First-principles data

rhombohedral TlLaSeS (R3m) by r2SCAN+rVV10 → nearest-neighbour bond length d(La–S) 2.88 angstrom, nearest-neighbour bond length d(La–Se) 3.03 angstrom, nearest-neighbour bond length d(Tl–Se) 3.26 angstrom
rutile cobalt(II) fluoride by r2SCAN+U → n(Co 3d) per atom summed over filled states 7.1, centre of gravity of the occupied Co 3d states with respect to the top of the valence band -2.16 eV, n(F 2p) per atom summed over filled states 5.7, centre of gravity of the occupied F 2p states with respect to the top of the valence band -4.24 eV
rhombohedral PaTi₆Sn₄ (R-3m), Mössbauer hyperfine parameters of 119Sn by r2SCAN → average isomer shift relative to CaSnO₃ or SnO₂ 1.68 mm/s
triclinic CuMoC₂O₄NH₅ (P-1) by r2SCAN → n(N 2p) per atom summed over filled states 3.8, centre of gravity of the occupied N 2p states with respect to the top of the valence band -5.72 eV, n(H 1s) per atom summed over filled states 0.6, centre of gravity of the occupied H 1s states with respect to the top of the valence band -5.65 eV, n(Cu 3d) per atom summed over filled states 9.2, centre of gravity of the occupied Cu 3d states with respect to the top of the valence band -1.92 eV